First-principles data

Within r2SCAN+rVV10, lithium hafnium chloride [R-3, #148] (-3% uniaxial deformation along [11-20]) is found to have a theoretical band gap of 4.5 eV.
Pb5 S5 Se1 Sn1 [P3m1, #156] (+3.6% equibiaxial strain in (0001)) was studied in PET-MAD-S 1.6 (machine-learned potential), where its E_strain equals 15.01 meV atom⁻¹ and its mean in-plane stress σ_∥ (positive = tensile) equals 2.528 GPa.
Ag3Sn intermetallic [Pmm2, #25] was studied in optB88-vdW (remark: doubtful: the k-mesh, or the interpolation on it, may be too coarse), where its density of states N(E) averaged over approximately E_F ± 0.2 eV equals 0.290 states/eV per atom.
NbRuMo2 intermetallic [P4/mmm, #123] was studied in PBEsol, where its θ_D^el equals 404.0 K.